Calculated properties

* Ba5 Cd3 Zn3 (P$\bar{6}$m2, #187): PET-OMat-S (machine-learned potential) second-order elastic constant C$_{44}$ 5.81 GPa, highest zone-center phonon frequency of the computed cell 169.9 cm-1, ΔH$_{mix}$ relative to Ba$_{5}$Zn$_{6}$ (P$\bar{6}$m2) and Ba$_{5}$Cd$_{6}$ (P$\bar{6}$m2) -11.69 meV atom⁻¹, ν (Hill average) 0.335, polycrystalline longitudinal sound velocity 2.324 km/s, polycrystalline transverse sound velocity 1.158 km/s